Computed values

formula	space group	theory	remark	highest optical phonon frequency at Γ [cm-1]
CuAlSeTe	Cc, monoclinic	MACE-MPA-0+D3(BJ) (machine-learned potential)	without LO-TO splitting	335